Si: the Si(001) surface with 1 Al, 2 O and 1 H added, structure ee5fcd by PBEsol → energy referenced to the starting point -1.15 eV